Computed values

GaAs(100)/RuAl interface / r²SCAN / interfacial energy γ 1.05 J/m^2
CaP(10-10) [P-62m] deposited on ThO2(110) [Fm-3m] / r2SCAN+rVV10 with HSE06 band edges / barrier height for holes going from the film to the substrate 3.72 eV / barrier height for electrons going from the substrate to the film -1.28 eV
Sb2Te(0001) [P-3m1]/La2Zr2O7(110) [Fd-3m] / r2SCAN+rVV10 (remark: this method failed a lab check: work of separation) / separation work 0.28 J/m^2
N-terminated diamond(111)/Mo interface / r²SCAN / interfacial energy γ 2.02 J/m^2
monolayer MoS2 channel with an amorphous Sc0.9Al0.1O1.5 dielectric / r2SCAN with hybrid band edges (remark: a learned potential made the glass; this method failed its lab check) / barrier height for electrons going from the semiconductor to the insulator 2.825 eV / barrier height for holes going from the semiconductor to the insulator 1.046 eV
Ga_Si at the B-type NiSi2/Si(111) interface, incorporated dose: 1.95x10^14 at/cm2 / HSE06 (remark: an idealized interface; the same calculation in r2SCAN failed its lab check) / total energy with the impurity replacing Si in the interior of Si minus that with it at the main interface site 0.92 eV / dopant energy on the Si lattice site in the third Si atomic layer from the interface, relative to the primary interface site 0.83 eV / ΔE vs. main interface site (Si site, NiSi2 atomic layer 1) 0.07 eV / site energy for Si-site substitution in the third atomic plane of NiSi2 (referenced to the main interfacial site) 0.00 eV / ΔE (substituting for Si in bulk NiSi2, relative to the main interface site) -0.52 eV
TaB2(10-12) [P6/mmm]/BaAu2P4(011) [Fddd] / r2SCAN+rVV10 / shortest nearest-neighbour distance across the interface 2.31 Å / dipole potential step across the interface -0.50 eV
F-43m CdSe(110) on F-43m AlSb(110) / r2SCAN+rVV10 with dielectric-dependent hybrid r2SCAN band edges (remark: this method missed its lab check) / barrier height for electrons going from the substrate to the film -1.23 eV
β-Al0.25Ga1.75O3/β-Al0.25In0.25Ga1.5O3 on β-Al0.25In0.25Ga1.5O3(001) / a dielectric-dependent hybrid with spin–orbit coupling / barrier height for electrons going from the first layer to the second layer -0.156 eV / calculated energy gap of the first layer 5.055 eV / calculated energy gap of the second layer 4.929 eV
substitutional Zr on the Ti site at the C49-TiSi2(010)/Si0.5Ge0.5(001) interface, incorporated dose: 1.62x10^14 at/cm2 / r²SCAN (remark: an idealized interface; this method failed its lab check) / ΔE (substituting for Si in bulk Si0.5Ge0.5, relative to the main interface site) 3.81 eV / ΔE (substituting for Ge in bulk Si0.5Ge0.5, relative to the main interface site) 3.85 eV / relative energy of a dopant substituting for Ti in the 2nd atomic layer of C49-TiSi2 (main interface site = 0) 0.00 eV / relative energy of a dopant substituting for Ti in bulk C49-TiSi2 (main interface site = 0) 0.42 eV
Si(110)/Lu3Si5 interface, with segregated B / r2SCAN with HSE06 band edges (remark: this method failed its lab check) / barrier height Φ_Bn 0.82 eV / barrier height Φ_Bp 0.29 eV
P63/mmc AuSn(0001) on R-3c Ga2O3(0001) / r2SCAN+rVV10 / shortest nearest-neighbour distance across the interface 2.28 Å